Ag4F10Pu [I4/m]
functional: r²SCAN+U
size of the spin moment per silver atom with spin-orbit interaction included: 0.32 μB
size of the spin moment per plutonium atom with spin-orbit interaction included: 3.41 μB
total spin magnetization with SOC: 1.92 μB per formula unit

CdNpO6Sr2 [P21/c]
functional: r²SCAN+U
calculated smallest direct band-gap energy Eg,dir: 2.70 eV
calculated SOC-corrected band gap: 2.37 eV

CoMoO8Pa2 [I-4]
functional: r²SCAN+U
distance between the nearest molybdenum and oxygen atoms: 1.98 angstrom
distance between the nearest cobalt and oxygen atoms: 2.06 angstrom
distance between the nearest protactinium and oxygen atoms: 2.25 angstrom

Br5ClHfIn2 [I4mm]
functional: r2SCAN meta-GGA
r2SCAN band gap without spin-orbit coupling: 2.98 eV

SSiTe2Y4 [P2/m]
functional: r²SCAN+rVV10
partial DOS of Y 4d states at EF per eV and Y atom: 0.60
partial DOS of Si 3p states at EF per eV and Si atom: 0.10
partial DOS of Te 5s states at EF per eV and Te atom: 0.004
partial DOS of Te 5p states at EF per eV and Te atom: 0.085
partial DOS of S 3p states at EF per eV and S atom: 0.048

Cu2Ga4Mg3 [C2/m]
functional: r2SCAN meta-GGA
remark: metallic, and in good metals electrons carry most of the heat
B/G: 2.41
longitudinal speed of sound: 4.56 km/s
S-wave velocity VS: 2.36 km/s
average elastic wave velocity vm: 2.64 km/s
characteristic Debye temperature Θ: 307 K
minimum lattice thermal conductivity: 0.79 W/m-K

C26H24CoN2O12 [P-1]
functional: r²SCAN+rVV10
elastic stiffness constant C24: 13.1 GPa
elastic stiffness constant C25: -2.9 GPa
elastic stiffness constant C26: 2.8 GPa
elastic stiffness constant C34: 10.8 GPa
elastic stiffness constant C35: -6.6 GPa
elastic stiffness constant C36: 2.5 GPa

Ba3InN [C2/m]
functional: r²SCAN+rVV10
calculated bandgap: 0.00 eV

Ca3CoN3 [P63/m]
functional: r2SCAN meta-GGA
elastic stiffness constant C11: 148 GPa
elastic stiffness constant C12: 41.6 GPa
elastic stiffness constant C13: 51.8 GPa
elastic stiffness constant C33: 180 GPa
elastic stiffness constant C44: 47.9 GPa

B4Rh4Y [P42/n]
functional: r2SCAN meta-GGA
4d-projected electron count per Y site in the occupied bands: 1.8
occupied Y 4d band centre relative to EF: -3.18 eV
4d-projected electron count per Rh site in the occupied bands: 8.1
occupied Rh 4d band centre relative to EF: -3.65 eV
2p-projected electron count per B site in the occupied bands: 2.4
occupied B 2p band centre relative to EF: -4.73 eV

MoNb6Ta2 [P-1]
functional: r2SCAN meta-GGA
450 nm reflectance: 55 %
550 nm reflectance: 55 %
633 nm reflectance: 56 %
650 nm reflectance: 56 %

Cs5K3Cl8 [R-3m]
functional: r²SCAN+rVV10
effective mass of conduction electrons within the a–b plane: 0.44 m_e
electron mass parallel to the c-axis: 0.46 m_e

BaCsF12Fe3 [C2/c]
functional: HSE06 hybrid DFT
calculated smallest direct band-gap energy Eg,dir: 4.73 eV

NbTa3 [P4/mmm]
functional: r2SCAN meta-GGA
abs. cross section per particle volume (small sphere in water, 400–700 nm): 18 μm²/μm³
abs. cross section per particle volume (small sphere in water, 700–1350 nm): 3.9 μm²/μm³

Ba2C2F3O6Y [Pbcn]
functional: r2SCAN meta-GGA
B/G: 2.59
longitudinal speed of sound: 4.97 km/s
S-wave velocity VS: 2.51 km/s
average elastic wave velocity vm: 2.81 km/s
characteristic Debye temperature Θ: 348 K
minimum lattice thermal conductivity: 0.96 W/m-K

AuS3SrY [P21/m]
functional: r²SCAN shifted to the HSE06 gap
calculated blueshift of the absorption onset from the bandgap: 0.02 eV
lowest photon energy with direct absorption coefficient α_dir ≥ 10 μm⁻¹: 3.32 eV
direct absorption coefficient at 589 nm: 5.3 per μm
maximum theoretical PV efficiency for a 0.5-micrometer-thick absorber (direct absorption only): 20.9 %

Sc2FeRu4RhB2 [P4/mbm]
functional: r2SCAN meta-GGA
plasma frequency ωp: 2.98 eV
vF,rms: 2.57 ×10⁵ m/s
ρλ: 15.5 ×10⁻¹⁶ Ω m²
smallest principal plasma frequency: 1.82 eV
maximum plasma energy ħω_p: 4.47 eV
best-axis ρλ: 7.43 ×10⁻¹⁶ Ω m²

MgSbSn [P21/m], 121Sb nuclear gamma resonance (NGR) spectrum
functional: r²SCAN+rVV10
chemical isomer shift of antimony with respect to InSb: 0.35 mm/s
antimony nuclear quadrupole coupling e²Qq: -6.91 mm/s
electric field gradient Vzz at Sb: 15.8 ×10²¹ V/m²
ηQ(Sb): 0.61

Ag5AmBa2S6 [C2/m]
functional: r2SCAN meta-GGA
partial DOS of Ag 4d states at EF per eV and Ag atom: 0.018
partial DOS of Ba 5d states at EF per eV and Ba atom: 0.016
partial DOS of Am 6d states at EF per eV and Am atom: 0.005
partial DOS of Am 5f states at EF per eV and Am atom: 1.44
partial DOS of S 3p states at EF per eV and S atom: 0.080

CuF8Ni2Sr [Cmmm]
functional: HSE06 hybrid DFT
calculated smallest direct band-gap energy Eg,dir: 4.54 eV

AgBaBi2Mg [I-4m2]
functional: r²SCAN+rVV10
average volume per atom: 30.2 A^3/atom

CuAl [P4/mmm]
functional: r2SCAN meta-GGA
real part ε1 of the complex permittivity for 633 nm light: -25
imaginary part of the dielectric function at 633 nm: 30

AlPdRh2Zn2Zr3 [Amm2]
functional: r2SCAN meta-GGA
remark: metallic, and in good metals electrons carry most of the heat
B/G: 3.65
longitudinal speed of sound: 5.03 km/s
S-wave velocity VS: 2.25 km/s
average elastic wave velocity vm: 2.54 km/s
characteristic Debye temperature Θ: 294 K
minimum lattice thermal conductivity: 0.80 W/m-K

Y6AuTe3Se2 [C2/m]
functional: r²SCAN+rVV10
wavelength of the dip in reflectivity: 420 nm
dip reflectance: 23 %

Ag4Ca5Pd [P4/mmm]
functional: r2SCAN meta-GGA
remark: metallic, and in good metals electrons carry most of the heat
B/G: 2.30
longitudinal speed of sound: 3.70 km/s
S-wave velocity VS: 1.94 km/s
average elastic wave velocity vm: 2.17 km/s
characteristic Debye temperature Θ: 223 K
minimum lattice thermal conductivity: 0.50 W/m-K

BiF6Rb2 [P21/c]
functional: r²SCAN shifted to the HSE06 gap
index of refraction at 589 nm along a principal axis tilted 21° from a: 1.53
b-axis refractive index at 589 nm: 1.54
principal refractive index at 589 nm (axis inclined 49° to c): 1.54

Au4Cu8Ga [Pmm2]
functional: r2SCAN meta-GGA
450 nm reflectance: 57 %
550 nm reflectance: 66 %
633 nm reflectance: 74 %
650 nm reflectance: 75 %

SrCaAl2 [Amm2]
functional: r2SCAN meta-GGA
modulus of rigidity (G): 19.0 GPa
modulus of elasticity: 47.6 GPa
Poisson's ratio: 0.25
density: 2.40 g/cm3
inverse volume compressibility: 31.2 GPa
elastic anisotropy (universal index): 1.6

C3CsMnN3 [Fm-3m]
functional: HSE06 hybrid DFT
calculated smallest direct band-gap energy Eg,dir: 1.80 eV

CuF8K2Rb [P2/m]
functional: r²SCAN + spin-orbit coupling
mL(Cu) with the spin axis along [1 0 0.63]: 0.008 μB
mL(Cu) with the spin axis along [−0.98 1 0.61]: 0.036 μB

BiCsHgTe3 [Cmcm]
functional: r²SCAN+rVV10
Bader partial charge averaged over Cs sites: 0.77 e
Bader partial charge averaged over Bi sites: 0.88 e
Bader partial charge averaged over Hg sites: 0.08 e
Bader partial charge averaged over Te sites: -0.58 e

HfIn2Mg [P4/mmm]
functional: r2SCAN meta-GGA
N(EF) including spin-orbit coupling: 0.44 per eV per atom